Simulation summary

We ran r²SCAN+rVV10 on orthorhombic Sc3InS (Pnma) and found that its average surface energy γ_avg of the Wulff particle is 1.29 J m⁻², its Wulff area ratio A_{hkl}/A_total for the dominant form is 21 %, its flatness of the equilibrium crystal shape is 1.048, its elongation of the Wulff shape is 1.1, its sphericity (Wulff construction) is 0.96 and its 5 nm particle formation energy is -0.862 eV/atom.
We ran r²SCAN on hexagonal Nb4InC3 (P6_3/mmc) (face: (1 0 0)) and found that its average surface energy γ_avg of the Wulff particle is 2.12 J m⁻², its flatness of the equilibrium crystal shape is 1.02, its elongation of the Wulff shape is 1, its sphericity (Wulff construction) is 0.93, its 5 nm particle formation energy is -0.397 eV/atom and its {100} Wulff area fraction is 1 %.
When cubic FeCo7 (Fm-3m) is calculated with r²SCAN, the average surface energy γ_avg of the Wulff particle is 2.58 J m⁻², the Wulff area ratio A_{hkl}/A_total for the dominant form is 36 %, the flatness of the equilibrium crystal shape is 1, the elongation of the Wulff shape is 1, the sphericity (Wulff construction) is 0.97 and the 5 nm particle formation energy is 0.207 eV/atom.
When tetragonal HoHfGe (P4/nmm) is calculated with LDA, the average surface energy γ_avg of the Wulff particle is 1.42 J m⁻², the Wulff area ratio A_{hkl}/A_total for the dominant form is 38 %, the flatness of the equilibrium crystal shape is 1.6, the elongation of the Wulff shape is 1, the sphericity (Wulff construction) is 0.89 and the 5 nm particle formation energy is -0.460 eV/atom.
We ran r²SCAN on Ti2GaC MAX phase (P6_3/mmc) and found that its average surface energy γ_avg of the Wulff particle is 2.17 J m⁻², its Wulff area ratio A_{hkl}/A_total for the dominant form is 42 %, its flatness of the equilibrium crystal shape is 1, its elongation of the Wulff shape is 1.17, its sphericity (Wulff construction) is 0.93 and its 5 nm particle formation energy is -0.614 eV/atom.
We ran r²SCAN+rVV10 on KBaBiO4 (P4/nmm) and found that its average surface energy γ_avg of the Wulff particle is 0.59 J m⁻², its Wulff area ratio A_{hkl}/A_total for the dominant form is 53 %, its flatness of the equilibrium crystal shape is 2.14, its elongation of the Wulff shape is 1, its sphericity (Wulff construction) is 0.80 and its 5 nm particle formation energy is -1.786 eV/atom.
We ran LDA on tetragonal ScMgMo (P4/nmm) and found that its average surface energy γ_avg of the Wulff particle is 1.23 J m⁻², its Wulff area ratio A_{hkl}/A_total for the dominant form is 46 %, its flatness of the equilibrium crystal shape is 1.94, its elongation of the Wulff shape is 1, its sphericity (Wulff construction) is 0.85 and its 5 nm particle formation energy is 0.151 eV/atom.
We ran r²SCAN on rhombohedral ScAlB3 (R-3m) and found that its average surface energy γ_avg of the Wulff particle is 1.839 J m⁻², its Wulff area ratio A_{hkl}/A_total for the dominant form is 29 %, its flatness of the equilibrium crystal shape is 1.63, its elongation of the Wulff shape is 1, its sphericity (Wulff construction) is 0.91 and its 5 nm particle formation energy is -0.399 eV/atom.